First-principles data

Hf8Sn (I4/mmm) | DFT-PBEsol | unit-cell edge length a: 9.468 angstrom | lattice constant c: 4.288 angstrom | mass per unit volume: 13.36 g/cm^3 | mean nearest-neighbor separation: 3.084 angstrom | shortest interatomic distance: 3.073 angstrom
MnS₄Y₂ (I4₁/amd), lanthanum replacing yttrium, substituted fraction x = 1/8 | BLYP | calculated width of the largest electronic gap close to EF: 1.086 eV | calculated gap between the highest occupied and lowest unoccupied levels: 1.086 eV
Se₃Sn₆Te₂ (C2) | DFT-PBEsol | near-Fermi-level density of states (DOS, window half-width ≈ 0.4 eV): 0.382 states/eV per atom
6R-tantalum diselenide, silicon replacing selenium (site 3 of 4), substituted fraction x = 1/16 | r2SCAN+D3(BJ) | unit-cell edge length a: 3.508 angstrom | lattice constant c: 37.76 angstrom | mean dopant–neighbour distance over the 3 closest atoms: 2.506 angstrom | change in cell volume per atom: 2.167 %